{"formula": "film of MoN on amorphous HfSiO4", "xc": "r2SCAN meta-GGA", "remark": "a learned potential made the glass; this method failed a lab check: effective work function on HfO₂", "effective work function [eV]": 4.40}
{"formula": "film of FePt on amorphous SiO2", "xc": "r2SCAN meta-GGA", "remark": "a learned potential made the glass", "effective work function [eV]": 4.86, "work function Φ of the detached electrode [eV]": 5.13, "unrelaxed work of adhesion [J/m^2]": 0.460}